DFT results

Task: estimate the SevenNet-l3i5 (machine-learned potential) result for monoclinic Cu$_2$ZrS$_3$ (C2/m).
Answer: formation enthalpy -0.9 eV/atom

Q: What does DFT-HSE06 give for a Ga$_{Si}$ center (next to 1 Si, 5 Ti and 3 Zr) in monoclinic Zr$_2$Ti$_3$Si$_4$ (P2$_1$/c) (1 out of 16)?
A: The substitutional energy is 1.1 eV.